Calculated properties

Compound	Symmetry	System	Method	Remark	Result
hydroxylated monoclinic-phase ZrO₂ (1̄11), bridging OH site density 4.5 per nm²	-	reaction O-Zr(C5H5)(NMe2)2* + O3 → O-Zr(C5H5)(NMe2)(NMeCH2-OOOH)* (oxidant's insertion; following O-H* + ZrCp(NMe2)3 → O-Zr(C5H5)(NMe2)2* + HNMe2; the grafted Zr is bonded to two O of the surface), 1.33 nm² slab cell	RPBE//r²SCAN+rVV10	not checked against measurements; an electron probably moves on adsorption; the surface has already gained unpaired spins	adsorption energy of the reactant before it reacts (negative values mean binding) -0.16 eV
CO-precovered Mo(110) (10.7 CO per nm²) with adsorbed C₂H₅	-	simulation cell of 1.12 nm² in the surface plane	rev-vdW-DF2	-	net QTAIM charge on the adsorbate -0.31 e; work function shift upon adsorption -0.19 eV; wavenumber of the stiffest harmonic adsorbate mode 3060 1/cm
the aqueous cleavage of the Si-O bond of Si(OH)3-OSn(OH)3 (a cluster model of a silicate of Sn) by water (helped by H3PO4)	-	3 further explicit waters, etchant at 1 mol/L, associative path	ωB97M-V/SMD//B3LYP-D4	this method missed its lab check; the change with temperature is unreliable; the metal has fewer neighbors than in many solids, so may react far more easily than its film; the metal may hold too few waters; forms with a further bridge, which can be much lower, were left out	Gibbs free energy barrier at 80 °C (largest rise from the reactants or any preceding minimum) 70.2 kJ/mol; log₁₀(k_TST/s⁻¹) per bond (80 °C, [etchant] = 1 M) 2.5; Gibbs free energy barrier at 160 °C (largest rise from the reactants or any preceding minimum) 72.9 kJ/mol; log₁₀(k_TST/s⁻¹) per bond (160 °C, [etchant] = 1 M) 4.2
H transfer to the surface (Si₃H₈* → SiH₃SiHSiH₃* + H*) on the Si-terminated Mo₃Si(110) slab with a preadsorbed Br layer of 7.4 atoms nm⁻²	-	simulation cell of 1.35 nm² in the surface plane	r²SCAN+rVV10//rev-vdW-DF2	the same calculation in rev-vdW-DF2 missed its lab check on clean surfaces' barriers; the saddle has no imaginary mode on a rigid slab; it binds differently on the clean surface	transition-state destabilisation relative to the clean surface, both energies referenced to the gas (positive = less stable) 2.53 eV
amorphous In-Zn-O with In:Zn = 1:2	-	O atom (bonded to 4 In; 3.79 Å from the defect) at interstitial H (charge +1; as a hydroxyl; nearest metals Zn at 2.2 Å, In at 2.5 Å, In at 2.7 Å, Zn at 2.8 Å and Zn at 2.9 Å)	r²SCAN	such values missed their lab check; a learned potential made the glass; the sign means little, as η is near 1	nuclear quadrupole coupling constant C_Q of ¹⁷O -2.17 MHz; EFG asymmetry parameter η 1
amorphous Ga-Zn-O with Ga:Zn = 2:1	-	O atom (bonded to 1 Ga and 3 Zn at 1.91 to 2.02 Å), defect-free, melt-quenched sample 4	r²SCAN	such values missed their lab check; a learned potential made the glass	nuclear quadrupole coupling constant C_Q of ¹⁷O 2.46 MHz; EFG asymmetry parameter η 0.54
aqueous [Ce(C₅H₈NO₂)(H₂O)₇]²⁺ ion	-	tricapped trigonal prismatic, doublet, ligand bound by 1 amine N and 1 carboxyl O; ligand, in any protonation state: L-prolinate	ωB97M-V/SMD//B3LYP-D4 with no outer waters	-	Wiberg bond order between cerium and the coordinated carboxyl oxygen 0.43; WBI(Ce–N_amine) 0.33; smallest WBI between Ce and a coordinated water molecule 0.27; max Wiberg BO for Ce–aqua bonds 0.28
OH-terminated α-Al₂O₃(0001) with a bridging-OH coverage of 15.3 per nm²	-	reaction O-H* + VOCl3 → O-VOCl2* + HCl (first ligand exchange), 1.37 nm² slab cell	RPBE//r²SCAN+rVV10	r2SCAN+rVV10 missed its lab check on barriers; a higher saddle may lie on the way; the path ends above the lowest product, and the step's own rise may be far lower; the saddle covers only a later part of the step	max(E_j − E_i) over all states i and later states j of the reaction path, including the desorbed state 0.62 eV
4H-SiC	P63mc	P on C's site next to interstitial H, on the quasi-cubic site of C, net spin 0 μB at charge +2 and 1 μB at charge +1, in a metastable form at charge +1	HSE06	one charge is never the lowest (negative U); it has rearranged away from the named sites; the pair isn't bound at some charges; such values missed their lab check	energy released on relaxing charge state +2 from the equilibrium geometry of charge state +1 to its own 0.44 eV
hydrogen-passivated germanium (111) surface	-	reaction GeH3SiH3(g) + H* → GeH3* + SiH4(g) (exchange with a surface group; the molecule's Ge atom gives one of its own H atoms to the leaving group, and takes the surface's) at a surface Ge atom, 1.25 nm² slab cell	RPBE//r²SCAN+rVV10	not checked against measurements	adsorption energy of the reactant before it reacts (negative values mean binding) 0.18 eV; net reaction energy including product desorption, from separated reactants to separated products -0.20 eV; ΔE_rxn from the separated reactants to the adsorbed products, prior to desorption -0.10 eV; desorption energy of the volatile product -0.10 eV
antipolar Pbca phase of ZrO₂ with Tb substituted on 12.5% of the cation sites and 3.12% of the O sites vacant for charge compensation	-	fully relaxed, single Zr₂₈Tb₄O₆₂ SQS	LDA	not checked against measurements; a more distorted form of the stress-free polar phase is lower	relative energy with respect to the ferroelectric Pca2_1 phase -19.6 meV per formula unit
amorphous In-Zn-O with In:Zn = 2:1	-	O atom (bonded to 2 In and 1 Zn at 1.89 to 2.21 Å), defect-free, melt-quenched sample 6	HSE06 on r²SCAN geometries	such values missed their lab check; a learned potential made the glass	nuclear quadrupole coupling constant C_Q of ¹⁷O 4.71 MHz